Calculations on a (11-20) slab of CaZrP2 (about 9 Å thick, orientation given in the ordered crystal's axes, with magnesium in place of the outermost calcium) with DFT-PBEsol yield a work function Φ of 4.50 eV.
With DFT-HSE06, we obtain for a (0001) slab of Cu2Sn3 (thickness ≈ 8 Å) (remark: doubtful: this k-mesh is coarse for a metal) a work function Φ of 4.03 eV.
With DFT (LDA), we obtain for the (0 1 0) surface of Y2IrGe [#11] (t_film = 8.2 Å) a work function Φ of 3.81 eV.
With DFT-HSE06, we obtain for the (1 0 0) surface of ScRu2Ga2 [#127] (t_film = 3.5 Å) a work function Φ of 4.19 eV.
Calculations on the (1 1 0) surface of Ca5Zn4Ge [#123] (t_film = 10.1 Å) with DFT-HSE06 yield a work function Φ of 3.14 eV.
Calculations on the (0 1 0) surface of RuCo5Al6 [#65] (t_film = 6.0 Å) with DFT-PBEsol yield a work function Φ of 4.88 eV.
With r2SCAN+SOC, we obtain for the (110) surface of TiTaNbMo6 [Fmm2] (8.6 Å film) a work function Φ of 4.07 eV.
Calculations on the (1 1 0) surface of ScPdCuSn [#216] (t_film = 9.1 Å) with HSEsol yield a work function Φ of 4.22 eV.
With DFT-PBEsol, we obtain for the (0 0 1) surface of V2Al3 [#213] (t_film = 10.0 Å) a work function Φ of 4.24 eV.
With DFT-PBEsol, we obtain for the (1 1 0) surface of TiV2Ru [#216] (t_film = 6.4 Å) a work function Φ of 4.64 eV.
Calculations on the (0 1 0) surface of IrIn3 [#62] (t_film = 4.2 Å) with DFT-HSE06 yield a work function Φ of 3.95 eV.
Calculations on a (001) slab of Sc5Si2Te2 (about 11 Å thick, orientation given in the ordered crystal's axes, with lanthanum in place of the outermost scandium) with DFT (LDA) yield a work function Φ of 2.43 eV.
With DFT-PBEsol, we obtain for Hf substituting for Sb (site 2 of 2) in a sheet of Bi3InSb2Te9 (1 in 4) (remark: doubtful) a work function Φ of 4.55 eV.
Calculations on the (1 0 0) surface of VCr7 [#139] (t_film = 10.0 Å) with r2SCAN+rVV10 yield a work function Φ of 4.96 eV.
With DFT-PBEsol, we obtain for the (0 1 0) surface of Ru2Co3Ni2 [#8] (t_film = 3.6 Å) a work function Φ of 4.97 eV.
Calculations on the (0 0 1) surface of Ti3V2N4 [#12] (t_film = 12.4 Å) with DFT-HSE06 yield a work function Φ of 3.88 eV.
With DFT (LDA), we obtain for the (1 0 0) surface of LaGa2Al4 [#65] (t_film = 10.6 Å) a work function Φ of 4.09 eV.
Calculations on the (10-10) surface of La3Rh2NiSn3 [P-62m] (12.9 Å film) with DFT-PBEsol yield a work function Φ of 2.68 eV.
Calculations on the (11-20) surface of CoCu2 [#187] (t_film = 3.7 Å) with HSEsol yield a work function Φ of 4.18 eV.
With DFT-PBEsol, we obtain for the (1 1 0) surface of La3Ag2Zn [#123] (t_film = 7.9 Å) a work function Φ of 3.08 eV.
With DFT-HSE06, we obtain for the (1 1 0) surface of Hf4NiGe4 [#12] (t_film = 13.8 Å) a work function Φ of 4.54 eV.
Calculations on a (110) slab of TaNbSi (thickness ≈ 9 Å, indexed as {112} in the underlying tetragonal cell) with DFT-PBEsol yield a work function Φ of 4.02 eV.
With PBEsol+SOC, we obtain for the (1 1 0) surface of MgCo3Al2 [#123] (t_film = 4.0 Å) a work function Φ of 4.11 eV.
With DFT (LDA), we obtain for the (1 1 0) surface of TiNb [#221] (t_film = 18.2 Å) a work function Φ of 4.17 eV.
Calculations on the (10-10) surface of delafossite YCuO2 [R-3m] (5.1 Å film) with DFT-r2SCAN (remark: doubtful) yield a work function Φ of 4.08 eV.
With DFT (LDA), we obtain for the (1 1 0) surface of tetragonal germanium phosphide (t_film = 5.0 Å) a work function Φ of 5.16 eV.
Calculations on the (0 1 0) surface of CaAs2 [#11] (t_film = 9.4 Å) with DFT-r2SCAN yield a work function Φ of 4.14 eV.
Calculations on the (1 1 0) surface of NiBiTe [#31] (t_film = 12.7 Å) with HSEsol yield a work function Φ of 4.63 eV.
Calculations on the (110) surface of Pd5Cu4 [I4/mmm] (5.7 Å film) with DFT-PBEsol yield a work function Φ of 5.11 eV.
With DFT-r2SCAN, we obtain for the (0 0 1) surface of Mg2IrZn2 [#15] (t_film = 13.2 Å) a work function Φ of 3.72 eV.
With DFT-r2SCAN, we obtain for the (1 0 0) surface of Ni2InSn2 [#59] (t_film = 8.8 Å) a work function Φ of 4.45 eV.
With DFT-PBEsol, we obtain for the (10-10) surface of Mg3Y3Rh2Zn [#189] (t_film = 12.8 Å) a work function Φ of 3.15 eV.